First-principles data

- substitutional nitrogen (N_O) with additional hydrogen near the a-Al2O3/a-InGaZnO4 heterointerface, 6.5 Å into the a-InGaZnO4 from interface 1: HISS (remark: one site in one model; a metastable level in HSE06; the glass itself may hold the carrier; the passivant doesn't stay bonded at the defect; includes a wider rearrangement of the stack; an unsure charge correction; its depth differs with its charge; the same calculation in HSE06 missed its lab check) thermodynamic charge-state transition energy (+6/+5) measured from the valence band top of amorphous InGaZnO4 2.59 eV, thermodynamic charge-state transition energy (+5/+4) measured from the valence band top of amorphous InGaZnO4 2.74 eV